Pd<sub>4</sub>Te (P-42<sub>1</sub>c) by LDA => theoretical E<sub>gap</sub> 0.0 eV
Ca<sub>4</sub>FeO<sub>5</sub> (I4/m), (001) facet, 9.4 Å slab by r²SCAN+rVV10 (remark: doubtful: the run may have ended in a false, metastable or unconverged electronic or spin state) => IP 1.7 eV
Sr<sub>4</sub>Bi<sub>2</sub>Sb (I-42d), substitutional silicon on the antimony site (Si<sub>Sb</sub>), substitution level 1/4 by rev-vdW-DF2 (remark: doubtful: it includes the strain energy of another functional's geometry) => energy of substitution 2.4 eV
Ni<sub>2</sub>CuTe<sub>2</sub>S<sub>4</sub> (Cm) by r²SCAN+D3(BJ) => mass density 5.967 g/cc, mean nearest-neighbour (NN) spacing 2.328 Å, cell parameter a 11.37 Å, unit-cell edge length b 3.574 Å, lattice parameter c 7.764 Å, cell angle beta (conventional cell) 95.20 °
CaPtZnAl<sub>2</sub> (I4mm) by LDA => electronic density of states near the Fermi level (within about 0.4 eV) 0.490 states/eV per atom
Y<sub>5</sub>Bi<sub>4</sub>Se (I4/m) by r²SCAN => E<sub>f</sub> -1.3 eV atom⁻¹
CsGaSe<sub>2</sub> (C2/c), (001) facet, 11.3 Å slab by PBEsol => conduction band minimum below the vacuum level 2.9 eV
hexagonal GeSb4Te7 (P-3m1) by r²SCAN+rVV10 => cell parameter a 4.269 Å, lattice parameter c 24.14 Å; vs observed: a = 4.21, c = 23.65 Å (hexagonal)
Sr<sub>3</sub>AgIn, film, in (001) orientation,, ~11 Å thick ({110} of the parent tetragonal lattice), outermost In replaced by Tl by PBEsol (remark: doubtful) => electronic density of states near the Fermi level (within about 0.2 eV) 1.002 states/eV per atom
Ti<sub>6</sub>GaC (R-3), (11-20) facet, 3.9 Å slab by HISS => theoretical E<sub>gap</sub> 0.0 eV
MgPt<sub>2</sub>Zn<sub>2</sub>Ga<sub>2</sub> (R-3m), (11-20) facet, 6.5 Å slab by PBEsol => surface formation energy 1.2 J/m2
D022 VPt3 (I4/mmm) by PBEsol+DMFT => maximum PM-phase persistent d-shell moment 0.649 μ_B, largest instantaneous d-electron local moment 1.970 μ_B
RhAuCu2 (P4/mmm), neutral Rh-on-Au antisite, 32-atom cell, from the pure elements by SevenNet-0 (machine-learned potential) => defect formation energy 0.3 eV
InGa<sub>4</sub>P<sub>2</sub>As<sub>3</sub> (I-4m2), neutral lithium at an interstitial site (Li<sub>i</sub>), vs. pure elements, 50 atoms/cell by PET-OMAD-S (machine-learned potential) => defect formation energy -0.7 eV
Mo<sub>6</sub>AgSe<sub>8</sub> (R-3) by PBEsol => electronic density of states near the Fermi level (within about 0.4 eV) 0.590 states/eV per atom
SnSi<sub>5</sub> (Cmc2<sub>1</sub>), neutral lithium at an interstitial site (Li<sub>i</sub>), Sn-rich environment, 36 atoms per supercell by PBEsol => defect formation energy -0.3 eV